Computed values

Al2 Ga4 P3 Sb3 (P-4m2, tetragonal), ordering with P-4m2 symmetry, 22% of pairs unlike; PBE+D3(BJ) (remark: doubtful: it includes the strain energy of another functional's geometry); relative energy taking the P-4m2 atomic ordering with 44% unlike-species pairs as zero -1.011 meV per atom